Substitutional oxygen on the bismuth site in strontium zinc bismuth phosphide (Sr₂ZnBiP) in #11 (in the growth that favours it most) was studied in r²SCAN+rVV10 with HSE06 band edges, where its defect formation energy ΔHD,q (q = +1, EF = EV) equals 2.87 eV, its defect formation energy ΔHD,q (q = -1, EF = EV) equals 3.37 eV, its defect formation energy ΔHD,q (q = -2, EF = EV) equals 3.91 eV and its defect formation energy ΔHD,q (q = -3, EF = EV) equals 4.85 eV. The (01-12) face of scandium indium selenide (ScInSe₂) in #160 (top layer Se, then Sc, Se and In and, on the other side, top layer In, then Se) was studied in r²SCAN+rVV10, where its surface energy averaged over both terminations equals 0.59 J m-2 and its mean tensile surface stress averaged over in-plane directions equals 0.1 N/m. Within r²SCAN with HSE06 band edges, Pb on In's site in bixbyite In2O3 in Ia-3 (site 24d at 0.28 0 0.25) (remark: further charges may be stable) is found to have an unpaired-spin count for q = +1 of 0.00 and an unpaired-spin count for q = 0 of 1. Within r²SCAN, the (011) face of sodium yttrium titanium oxide (NaYTiO₄) in #57 (top layer 2 O, then Na₂Y₂Ti₂O₄, from the bulk band edges) is found to have a conduction band minimum below the vacuum level of 2.34 eV. F on Te's site in MgBe2Te3 in Cc (site 4a at 0.36 0.4 0.1) was studied in r²SCAN+rVV10 with HSE06 band edges, where its ZPL position for hole capture by a center of charge -1 equals 1.75 eV, its dFC (hole capture, initial charge state -1) equals 0.84 eV, its mean energy of the phonons coupled to hole capture by a centre of charge -1 equals 31 meV, its Huang–Rhys factor S (lower bound, hole capture, q = -1) equals 27.3, its ΔEb (classical, nonradiative hole capture, q = -1) equals 0.25 eV and its photoluminescence peak energy for radiative recombination of a valence-band hole with the defect in charge state -1 equals 0.91 eV. Within r²SCAN+rVV10, intermetallic BaSrRhCu in #160 is found to have an exfoliation energy of 41.5 meV Å⁻², an energy cost per atom of exfoliating a layer of 166 meV atom⁻¹, a monolayer density of states at the Fermi level of 0.84 per eV per atom, a ΔV_vac across the monolayer of 0.05 eV and a M_tot (monolayer) of 0.58 μB per formula unit. Within r²SCAN with HSE06 band edges, Sb on Te's site in SnTe3O8 in Ia-3 (in the growth that favours it most) is found to have a defect formation energy ΔHD,q (q = +1, EF = EV) of 0.28 eV, a defect formation energy ΔHD,q (q = 0, EF = EV) of 1.40 eV and a defect formation energy ΔHD,q (q = -1, EF = EV) of 3.18 eV. Substitutional aluminum on the zinc site in zinc tungsten oxide (Zn₂WO₄) in #15 was studied in HSE, where its transition level ε(1+/0) measured from the VBM equals 1.23 eV and its transition level ε(1+/0) measured down from the CBM equals 0.64 eV. Within r²SCAN, a (0001)-oriented BCo₆Si₂ surface in #189 (top layer Co₃B, then Co₃Si₂ and, on the other side, top layer Co₃Si₂, then Co₃B) is found to have a surface energy averaged over both terminations of 2.52 J m-2 and a mean tensile surface stress averaged over in-plane directions of 2.5 N/m. Substitutional aluminum on the silicon site in MgO₃Si ilmenite was studied in r²SCAN with HSE06 band edges (remark: further charges may be stable), where its transition level ε(0/1-) measured from the VBM equals 1.84 eV and its transition level ε(0/1-) measured down from the CBM equals 6.30 eV. Within r²SCAN+rVV10 with HSE06 band edges, substitutional niobium on the titanium site in titanium tin oxide (TiSnO₃) in #11 is found to have an unpaired-spin count for q = +1 of 0.00, an unpaired-spin count for q = 0 of 1 and an unpaired-spin count for q = -1 of 0.00. Within r²SCAN, a (001)-oriented intermetallic Sr₂Mg₃Cu₂ surface in #12 (top layer half a plane of Mg, then Cu) is found to have a vertical relaxation of surface magnesium (negative towards the centre of the slab) of -0.10 Å. A self-trapped electron in AgCuHgSiSe4 in I-4 was studied in r²SCAN (remark: no self-trapped carrier was found), where its energy gain upon self-trapping equals 0.00 eV. The (0001) surface of BaSrAg2P2 in P-3m1 (ending in half a plane of Sr over AgP) was studied in r²SCAN+rVV10 (remark: The ionisation energy lies outside the usual range, so it may be wrong), where its isotropic surface stress f (tensile positive) equals 0.1 N/m. The (001) face of dysprosium molybdenum silicide (Dy₂Mo₃Si₄) in #14 (top layer Mo, then Dy and, on the other side, top layer Dy, then 2 Si) was studied in r²SCAN, where its surface energy averaged over both terminations equals 2.22 J m-2 and its mean tensile surface stress averaged over in-plane directions equals 2.2 N/m. The silicon–aluminum complex (Si_C–Al_Si) in 4H-CSi was studied in HSE, where its association energy (energy released on pairing) for Fermi level in the middle of the gap equals -0.41 eV, its association energy (energy released on pairing) for Fermi level at the conduction band minimum equals -0.41 eV and its association energy (energy released on pairing) for neutral defects equals 0.87 eV.